Calculated properties

| crystal | symmetry | system | theory | result |
|---|---|---|---|---|
| orthorhombic CuCaO2 | Cmcm, #63 | neutral vacancy on the Ca sublattice, 32-atom simulation cell | r²SCAN+D3(BJ)-ATM | density of states within about 0.4 eV of the Fermi energy 0.172 states/eV per atom |
| tetragonal CuPt2Co | I4/mmm, #139 | (100) surface plane, 3.8 Å slab | DFT (r2SCAN) | net spin moment 0.75 μB per atom |